| crystal | space group | case | functional | remark | result |
|---|---|---|---|---|---|
| AlN | - | aluminum-site platinum (Pt$_{\mathrm{Al}}$), charge +1, spin 1, about C3v symmetry, nucleus: Al with 4 N at 1.87 to 1.91 Å, 2.99 Å from the atom with the most spin, mean of 3 alike | PBEsol on HSE06 geometries | the sign means little, as η is near 1 | quadrupole coupling eQVzz/h of ²⁷Al -4.53 MHz |
| alpha-Al$_2$O$_3$ | - | carbon-germanium pair (C$_{\mathrm{Al}}$–Ge$_{\mathrm{Al}}$), charge +1, spin 1/2, about C3 symmetry, nucleus: Al with 6 O at 1.79 to 2.16 Å, 3.14 Å from the atom with the most spin, mean of 3 alike | PBEsol on HSE06 geometries | - | quadrupole coupling eQVzz/h of ²⁷Al 6.57 MHz; net spin on the atom (in its Voronoi cell) 0.009 electrons |
| 3C-SiC | F-43m | Al on Si's site next to B on C's site, 3C polytype, charge -1, spin 1/2, about C3v symmetry, nucleus: Al with 3 C at 1.96 Å and 1 B at 2.13 Å, part of the defect, 2.13 Å from the atom with the most spin | r²SCAN on HSE06 geometries | - | quadrupole coupling eQVzz/h of ²⁷Al 10.5 MHz; net spin on the atom (in its Voronoi cell) 0.145 electrons |
| Ge | - | aluminum-sulfur pair (Al$_{\mathrm{Ge}}$–S$_{\mathrm{Ge}}$), at the measured lattice, charge 0, spin 1/2, about C3v symmetry, nucleus: Al with 1 S at 2.41 Å and 3 Ge at 2.46 Å, part of the defect, 3.95 Å from the atom with the most spin | DD-PBE0 on HSE06 geometries | the cell is far too small for this state; sensitive to the k-mesh | quadrupole coupling eQVzz/h of ²⁷Al 12.3 MHz; net spin on the atom (in its Voronoi cell) 0.013 electrons |
| sinoite (Si$_2$N$_2$O) | - | aluminum-aluminum pair (Al$_{\mathrm{Si}}$–Al$_{\mathrm{Si}}$), charge 0, spin 1, about C1 symmetry, nucleus: Al with 1 O at 1.70 Å and 3 N at 1.81 to 1.87 Å, part of the defect, 1.87 Å from the atom with the most spin | DD-PBE0 on HSE06 geometries | - | quadrupole coupling eQVzz/h of ²⁷Al 6.79 MHz; net spin on the atom (in its Voronoi cell) -0.003 electrons |